Simulation summary

Crystal & Case & Functional & Remark & Result \\
\hline
m-hafnium oxide & Nb_Hf, spin state with total moment 0 μB for defect charge +1 and 1 μB for defect charge 0 & DFT (r2SCAN) & - & mass-weighted displacement ΔQ between charge states +1 and 0 1.35 amu^½ Å; maximum atomic displacement between charge states +1 and 0 0.10 angstrom \\
β-silicon nitride & Bi_Si, spin state with total moment 0 μB for defect charge -1 and 1 μB for defect charge -2 & HISS & it has rearranged away from the named sites & mass-weighted displacement ΔQ between charge states -1 and -2 3.10 amu^½ Å; maximum atomic displacement between charge states -1 and -2 0.19 angstrom \\